Computed values

formula  space group  system  functional  surface energy γ of the lowest-energy face in its most stable termination at the carbon-rich limit [J/m2]  WF of the most easily formed facet in its most stable termination at the carbon-rich chemical potential limit [eV]
tantalum platinum carbide (Ta2PtC)  P6_3/mmc, no. 194  rich: C  DFT (r2SCAN)  2.06  4.35
CIrN3Ta3W2  Pmm2, no. 25  rich: C  DFT-PBEsol  2.72  4.79
zirconium platinum carbide (Zr4PtC3)  P6_3/mmc, no. 194  rich: C  DFT (r2SCAN)  1.67  4.07
CN2Re7  P-6m2, no. 187  -  DFT (r2SCAN)  1.48  5.84
Re2B2C  P63/mmc  rich: C  DFT (r2SCAN)  3.38  5.14